[r²SCAN] orthorhombic HfO₂ in Pca2₁, zirconium–hydrogen defect pair (Zr_{Hf}–Hᵢ), charge -1, C1 symmetry, local vibrational mode: the 3rd highest of 3: fractional contribution of the defect's hydrogen atom to the kinetic energy of the mode = 0.89, mode kinetic energy fraction on O at 2.13 Å from the defect's H = 0.04, mode kinetic energy fraction on O at 2.29 Å from the defect's H = 0.03